phonons alone in r2SCAN, at 300 K gives Th₄GeAs₃ in Pm3̄m a r2SCAN electron mean free path at 300 K of 8.8 nm.
phonons alone in r2SCAN, at 300 K predicts that TiMo₇ in P4/mmm has a r2SCAN electron mean free path at 300 K of 14.8 nm.
phonons alone in r2SCAN, at 300 K predicts that W₂Mo₅ in R3̄m has a r2SCAN electron mean free path at 300 K of 13.5 nm.
phonons alone in r2SCAN, at 300 K gives Er₃Tl₄ in R3̄ a r2SCAN electron mean free path at 300 K of 2.1 nm.
phonons alone in r2SCAN, at 300 K gives Zr₂BBr₂ in R3̄m a r2SCAN electron mean free path at 300 K of 8.0 nm.
phonons alone in r2SCAN, at 300 K predicts that TaNbN in P4/nmm has a r2SCAN electron mean free path at 300 K of 4.6 nm.
phonons alone in r2SCAN, at 300 K gives TiVN in P4/nmm a r2SCAN electron mean free path at 300 K of 8.0 nm.
phonons alone in r2SCAN, at 300 K gives Ti₃MoAl₂ in P3̄m1 a r2SCAN electron mean free path at 300 K of 8.5 nm.